r²SCAN predicts that ZnAlGaSe4 in I-4 has a hole effective mass mh* harmonically averaged over directions of 0.404 m_0.

LDA gives Sc4InN5 in R-3m ((0001) biaxial strain, ε = -1%) (remark: doubtful: the gap is so narrow that the bands may be inverted) a hole effective mass mh* harmonically averaged over directions of 0.377 m_0.

PBEsol+U predicts that MgTiO3 in P4mm (remark: doubtful) has a hole effective mass mh* harmonically averaged over directions of 1.375 m_0.

PBEsol+D3(BJ) predicts that SnSi7C8 in P3m1 has a hole effective mass mh* harmonically averaged over directions of 0.595 m_0.

GGA-PBE predicts that HfZrO4 in P21/m ((010) biaxial strain, ε = -1.5%) (remark: doubtful: the differences between the cells may be largely numerical noise or rounding) has a hole effective mass mh* harmonically averaged over directions of 1.647 m_0.

GGA-PBE predicts that alpha-quartz SiO2 in P3221 (ε = +3% along [0001], all other strain components zero) (remark: doubtful) has a hole effective mass mh* harmonically averaged over directions of 3.442 m_0.

r²SCAN gives Cs2Sn2Cl3Br3 in Pmm2 a hole effective mass mh* harmonically averaged over directions of 0.130 m_0.

GGA-PBEsol gives Sr2TiSnO6 in P4/mmm (+2.25% shear strain between [001] and [100]) (remark: doubtful) a hole effective mass mh* harmonically averaged over directions of 1.109 m_0.